{"formula": "Am2Ge2O7", "sg": "Fd-3m", "xc": "r2SCAN meta-GGA", "magnetization M [μB/atom]": 1.1}
{"formula": "rhombohedral Fe₂Ge₃ (iron germanide)", "sg": "R-3c", "xc": "r2SCAN meta-GGA", "average imaginary part of the interband relative permittivity (800–2500 nm)": 19}
{"formula": "hexagonal Y₂MgN (yttrium magnesium nitride)", "sg": "P6₃/mmc", "xc": "r2SCAN meta-GGA", "⟨V_Bader⟩(Y) [Å^3]": 19.1, "⟨V_Bader⟩(Mg) [Å^3]": 33.9, "⟨V_Bader⟩(N) [Å^3]": 16.3}
{"formula": "trigonal RbUTaS₆ (rubidium uranium tantalum sulfide)", "sg": "P312", "xc": "r2SCAN+rVV10", "elastic shear modulus [GPa]": 9.1, "Young's modulus (Y) [GPa]": 24.1, "Poisson's ratio σ": 0.33, "D_calc [g/cc]": 4.37, "bulk modulus of elasticity [GPa]": 15.9, "universal elastic anisotropy index": 4.1}
{"formula": "La2MnC2", "sg": "C2/m", "xc": "r2SCAN meta-GGA", "nearest-neighbour bond length d(Mn–C) [Å]": 1.82, "nearest-neighbour bond length d(La–C) [Å]": 2.51}
{"formula": "triclinic C₂₂H₂₇CoO₆Ti", "sg": "P1", "xc": "r2SCAN+rVV10", "convex hull distance ΔE_hull [meV atom⁻¹]": 217, "E_coh [eV per atom]": 4.85, "D_calc [g/cc]": 1.53}
{"formula": "rhombohedral Y-Co-Ni compound Y₂Co₅Ni₁₂", "sg": "R-3m", "xc": "r2SCAN meta-GGA", "zz component of the Y electric-field-gradient tensor in its principal axis system [×10²¹ V/m²]": 3.21, "ηQ(Y)": 0.00}
{"formula": "triclinic C₁₄H₉F₃N₄O", "sg": "P-1", "xc": "r2SCAN+rVV10", "zz component of the O electric-field-gradient tensor in its principal axis system [×10²¹ V/m²]": -12.6, "ηQ(O)": 0.72, "abs(CQ) for O [MHz]": 7.82, "highest ν_NQR(O) [MHz]": 2.17}